DFT results

SnO (stannous oxide) in Pmn21, orthorhombic / rev-vdW-DF2 / calculated E_gap 1.44 eV; vs observed: SnO (P4/nmm): band gap 0.7 eV
SnPbO2 in Cmc21, orthorhombic, (001) in-plane biaxial strain of +4.5%, no out-of-plane cell relaxation / HSE06@PBE / calculated E_gap 2.33 eV